- Hf1 N4 Ru1 Ti1 Zr1 in No. 6, superlattice with a 2 + 2 repeat: PET-MAD-S 1.6 (machine-learned potential) K_0 251 GPa
- Ag1 As1 In3 Sb1 Se2 in No. 25, superlattice with a 1 + 1 repeat: DFT-r2SCAN formation energy per atom -0.4 eV atom⁻¹
- LaRuGe in P4/nmm: DFT-r2SCAN K_0 73 GPa
- Al3 Fe1 La1 in No. 221: DFT-r2SCAN formation energy per atom -0.3 eV atom⁻¹
- Mo4AlRuN2 in P-6m2, 1 + 1 superlattice: SCAN DOS within ~0.4 eV of E_F 0.644 states/eV per atom
- Ta2Mo3W3 in Pmmn, 2 + 2 superlattice: DFT-PBEsol K_0 279 GPa
- Al1 Ca1 Ge1 Pd1 in No. 160: DFT-r2SCAN formation energy per atom -0.7 eV atom⁻¹
- Si1 Zn2 in No. 225: DFT-HSE06 DOS within ~0.4 eV of E_F 0.166 states/eV per atom